| Formula | Functional | Trap depth E_t for the first electron [eV] | First-electron lattice relaxation energy E_rel [eV] | U_eff [eV] | BE [eV] |
|---|---|---|---|---|---|
| threefold vacancy in polar HfO2 at Δμ(O) = −4.5 eV | Our DFT code (r2SCAN, Freysoldt) | 2.23 | 1.04 | 0.528 | 0.000 |
| fourfold vacancy beside Ti and Sc in Y2O3 at Δμ(O) = −2 eV | VASP (PBEsol, Makov-Payne) | 1.77 | 0.898 | 0.477 | 0.753 |